HSE06 gives a (100)-oriented surface of Cu4Au2Pt3 [C2/m] (16.0 Å film) a calculated energy gap of 0.00 eV. DSH predicts that PdGeS2Te [C2/m] has a calculated energy gap of 1.82 eV. optPBE-vdW gives a (001) film of CoPt (about 7 Å thick, with Pd for the outermost Pt) a calculated energy gap of 0.00 eV. r²SCAN gives a (100) film of SrMg2Ir2 (about 11 Å thick (on the ordered crystal's own axes)) a calculated energy gap of 0.00 eV. HSE06 predicts that a film with its surfaces parallel to the (010) planes of Ru2WV3 (about 13 Å thick ({110} on the underlying cubic axes), with Co for the outermost Ru) has a calculated energy gap of 0.00 eV. PBEsol gives ordered Sr0.5Ca0.5S2 [P4/nbm] a calculated energy gap of 1.06 eV. r²SCAN predicts that a (110)-oriented surface of SnNiCoZr [F-43m] (4.4 Å film) has a calculated energy gap of 0.00 eV. PBEsol predicts that a (110)-oriented surface of Ti3GeC [Cmcm] (6.0 Å film) has a calculated energy gap of 0.00 eV. r2SCAN+rVV10 predicts that the (100) surface of MgSc2Sn2 [P4/mbm] (3.7 Å film) has a calculated energy gap of 0.00 eV. When bulk ZrS2 (1T, P-3m1) is measured, the band gap is 1.68 eV. r2SCAN+D3(BJ) predicts that a 2D form of ZrS2 [R-3m] (2 layers) has a calculated energy gap of 1.40 eV. r²SCAN predicts that a (100)-oriented surface of Sn2Co [I4/mcm] (9.4 Å film) has a calculated energy gap of 0.00 eV. r²SCAN predicts that a (110)-oriented surface of PtCoSi [F-43m] (3.9 Å film) has a calculated energy gap of 0.00 eV.